DFT results

BiBaNa [No. 189] by r2SCAN+rVV10 -> effective mass of electrons in the (001) plane 0.12 m0, effective mass of electrons along the crystallographic c axis 0.18 m0
Pt3VLa2Si4 [No. 115] by DFT (r2SCAN) -> La 5d PDOS per atom integrated over occupied states 2.3, mean energy of the filled lanthanum 5d states measured from the Fermi level -2.82 eV, La 4f PDOS per atom integrated over occupied states 0.2, mean energy of the filled lanthanum 4f states measured from the Fermi level -2.00 eV, V 3d PDOS per atom integrated over occupied states 3.9, mean energy of the filled vanadium 3d states measured from the Fermi level -1.51 eV
MoNi6Sb [Pmm2] by DFT (r2SCAN) -> bulk resistivity times mean free path along the axis where the product is largest 19.2 ×10⁻¹⁶ Ω m²
PdScLa [No. 129] by DFT (r2SCAN) -> Pd 4d PDOS per atom integrated over occupied states 9.2, mean energy of the filled palladium 4d states measured from the Fermi level -3.62 eV
InSnF6 [Fm-3m] by DFT (r2SCAN) -> modulus of rigidity (G) 32.4 GPa, Young's modulus of elasticity 86.4 GPa, Poisson's ratio 0.33, density ρ 3.90 g cm⁻³, bulk modulus of elasticity 86.9 GPa, A^U 8.1
ScNiKS3 [No. 11] by DFT (r2SCAN) -> net magnetic moment μ 0.0 μ_B/atom
La6Ge2Te3Se [C2/m] by r2SCAN+rVV10 -> Se 4p PDOS per atom integrated over occupied states 4.5, mean energy of the filled selenium 4p states measured from the Fermi level -4.24 eV
W2FeRh9 [P4/mmm] by DFT (r2SCAN) -> bulk resistivity times mean free path along the axis where the product is largest 16.0 ×10⁻¹⁶ Ω m²
HfBa2F8 [No. 62] by DFT (r2SCAN) -> distance to the convex hull 0.0 meV per atom, cohesive energy 5.82 eV/atom, density ρ 6.23 g cm⁻³, formation energy per atom including spin-orbit coupling -4.230 eV/atom
WVZn2O6 [No. 14] by hybrid DFT (HSE06) -> calculated bandgap energy 1.1 eV
Sn3Au4Sb [No. 139] by DFT (r2SCAN) -> E_form -0.1 eV/atom
UTeBr3 [P2/c] by r2SCAN+rVV10 -> U local moment 2.02 μ_B, Te local moment -0.09 μ_B
NiCoAs [No. 62] by DFT (r2SCAN) -> average interband dielectric loss factor ε″ over the 800–2500 nm band 38
Ta5InS8 [No. 12] by DFT (r2SCAN) -> In 5s partial density of states at the Fermi level per eV per In atom 0.028, In 5p partial density of states at the Fermi level per eV per In atom 0.18, Ta 5d partial density of states at the Fermi level per eV per Ta atom 0.86, S 3p partial density of states at the Fermi level per eV per S atom 0.14
MgLiNa2H5 [No. 36] by DFT (r2SCAN) -> r2SCAN band gap before spin-orbit correction 3.28 eV
UPm2Ca3As6 [No. 12] by r2SCAN+rVV10 -> energy spacing of the two uppermost valence bands 0.19 eV
Sn3Co2La7 [No. 65], 119Sn Mössbauer spectroscopy by DFT (r2SCAN) -> mean IS (vs. CaSnO3 or SnO2) 1.87 mm/s
Al12Cu7Ba2 [No. 174] by DFT (r2SCAN) -> Cu–Al nearest-neighbor distance 2.45 angstrom, Ba–Cu nearest-neighbor distance 3.26 angstrom, Ba–Al nearest-neighbor distance 3.32 angstrom
Zr4GaAl [P4/mcc] by DFT (r2SCAN) -> elastic constant C11 149 GPa, elastic constant C12 85.6 GPa, elastic constant C13 82.7 GPa, elastic constant C33 178 GPa, elastic constant C44 81.6 GPa, elastic constant C66 56.0 GPa
PdCrV [No. 129] by DFT (r2SCAN) -> bulk resistivity times mean free path along the axis where the product is largest 70.3 ×10⁻¹⁶ Ω m²
RhY4Te3 [No. 13] by r2SCAN+rVV10 -> Y 4d partial density of states at the Fermi level per eV per Y atom 0.83, Rh 4d partial density of states at the Fermi level per eV per Rh atom 0.14, Te 5s partial density of states at the Fermi level per eV per Te atom 0.006, Te 5p partial density of states at the Fermi level per eV per Te atom 0.084
AlAuSr [No. 187] by DFT (r2SCAN) -> bulk resistivity times mean free path along the axis where the product is largest 12.8 ×10⁻¹⁶ Ω m²
tugtupite (AlBeNa4Si4O12Cl) by DFT (r2SCAN) -> energy spacing of the two uppermost valence bands 0.00 eV
C15H9NO4S [No. 2] by r2SCAN+rVV10 -> modulus of the sulfur nuclear quadrupole coupling e²Qq/h 29.1 MHz, maximum sulfur nuclear quadrupole resonance (NQR) frequency 16.7 MHz